Calculated properties

MnNi3 in Pmmm
functional: PBE
magnetization M: 1.26 μB per atom
lab value: MnNi3 (Cu3Au type, Pm-3m): saturation moment per atom = 1.1 μB (0 K, ordered state)

Sr2ZrRuO6 in I4/m, #87, +2.4% uniaxial strain along [100]
functional: AM05
magnetization M: 0.20 μB per atom

VF2 in P42/mnm, +1% biaxial strain in the (001) plane
functional: WC+U
magnetization M: 1.00 μB per atom

ScVBr6 in P-31m, #162
functional: vdW-DF-cx
magnetization M: 0.25 μB per atom

Fe2Mn2PdNi in Cm, #8, on the lattice of Fe2Pt2PdNi
functional: LDA
remark: doubtful
magnetization M: 1.83 μB per atom

MgMnSSe in Pmm2, #25, on the lattice of MgZnSSe
functional: PW91+U
magnetization M: 1.25 μB per atom

FeCoNi2 in Fm-3m, #225
functional: r2SCAN
magnetization M: 1.57 μB per atom

Co4Cd8C in Fd-3m, #227
functional: PBE
magnetization M: 0.13 μB per atom